| Formula | Case | Method | Remark | Result |
|---|---|---|---|---|
| As in place of Si at the interface of TaSi2(10-10) on Si(001) | 0.56×10¹⁴ per cm² | DFT-r2SCAN | the contact is strongly strained; the reference site may not be converged; an idealized interface; this method failed its lab check | segregation energy from bulk Si -0.71 eV; energy of segregation to the interface from within TaSi2 -0.98 eV |
| Re (0001)–InTaO4 (010) interface | - | r²SCAN+rVV10 | - | interface spacing 1.92 Å |
| Pm-3m CoGa(110) on Pbcm CaNb2O4(100) | - | r²SCAN+rVV10 with HSE06 band edges | this method failed a lab check: a barrier's change between two metals on one substrate | Schottky barrier to the conduction band 1.73 eV; Schottky barrier to the valence band 0.36 eV |
| hexagonal Ti2AlC (0001)/tetragonal Cu2CdSiTe4 (103) contact | - | r²SCAN+rVV10 with HSE06 band edges | this method failed a lab check: a barrier's change between two metals on one substrate | Schottky barrier to the conduction band 0.67 eV; Schottky barrier to the valence band 0.47 eV |